DFT results

Task: estimate the r2SCAN+rVV10 result for Li2PbGeCl6 [R3].
Answer: calculated VBM–CBM gap 4.1 eV

Q: What does rigid-ion Morse (force field) give for barium zinc oxide (BaZnO2) [P3121] (remark: without LO-TO splitting)?
A: The highest phonon wavenumber at q = 0 (without LO–TO splitting) is 715 1/cm.

Task: estimate the r2SCAN+rVV10 result for the Y-Pd-Al-Ga compound Y2Pd4AlGa3 [Amm2].
Answer: cell volume per atom 18 Å³ per atom

Task: estimate the AM05 result for Hg3NBr3 [Pm].
Answer: CBM effective mass 0.14 m0

Task: estimate the v2-sregTM result for In2NAs [P-4m2].
Answer: calculated VBM–CBM gap 0.0 eV

Q: What does AM05 give for rubidium cesium gold phosphide (RbCsAu4P2) [I-4m2]?
A: The cell volume per atom is 33 Å³ per atom.

Task: estimate the HSE06 result for zinc-blende BP [F-43m] (-1% biaxial strain in the (110) plane).
Answer: calculated VBM–CBM gap 1.9 eV
Experimentally, unstrained BP (F-43m) has a band gap of 2.0 eV (298 K).

Task: estimate the PBEsol+D3(BJ) result for AgNa2PO4 [I-42m].
Answer: m_h* (harmonic average over directions) 1.666 m0

Q: What does r2SCAN give for sodium cerium sulfide (NaCeS2) [R-3m] (fixed NaCeSe2 cell)?
A: The highest spin moment of any atom is 0.988 μ_B.

Task: estimate the HSE06 result for wurtzite MgTe (+3% equibiaxial strain in (0001)).
Answer: calculated VBM–CBM gap 2.9 eV
Experimentally, unstrained MgTe (β, wurtzite, P63mc) has a band gap of 3.49 eV (direct).

Task: estimate the LDA result for titanium nitride (Ti6N) [P-31m].
Answer: D(E) averaged from about 0.2 eV below to about 0.2 eV above E_F 0.879 states/eV per atom

Q: What does r2SCAN+rVV10 give for titanium nickel germanide (TiNiGe) [Pnma] (+1.5% equibiaxial strain in (001))?
A: The cell volume per atom is 14 Å³ per atom.